Calculated properties

According to AK13, Rb₂AgAuC₄ (Pmmm) (1/1 SL) has an effective mass of electrons of 0.51 m0. At the DFT (r2SCAN) level, TiCo₂CuAl₂ (Amm2) shows a heat of formation of -0.39 eV/atom.